Computed values

HSE06@PBE predicts that a neutral O vacancy (next to 3 Ga) in InGaZnO4 (space group R3m) (28-atom cell) has a theoretical largest energy gap near the Fermi level of 2.290 eV and a theoretical E_gap (HOMO-LUMO) of 2.290 eV. In the lab, undoped InGaZnO4 (R-3m) shows a band gap of 3.5 eV (single crystal).
LDA gives PdBiSb (space group #2) an average DOS within approximately ±0.2 eV of the Fermi level of 0.414 states/eV per atom.
LDA predicts that Si3Ge (space group #115) has an average volume per atom of 21 A^3/atom.
HSE06 gives InGaAs2 (space group #156) a theoretical bandgap energy of 0.2 eV. Experiment gives Ga0.5In0.5As (alloy, F-43m) a band gap of 0.81 eV.
PBE gives the IrPtO4(100) surface (space group #113) (9.1 Å film) a specific surface energy of 1.4 J m-2.
PBE predicts that Ga4AlP5 (space group I-4m2) has an electron band mass of 0.36 mₑ.
LDA gives In2Al2As3Sb (space group #38) a formation enthalpy of -0.2 eV/atom.
PW91 gives In4Ga3AlN8 (space group #8) a theoretical largest energy gap near the Fermi level of 0.601 eV and a theoretical E_gap (HOMO-LUMO) of 0.601 eV.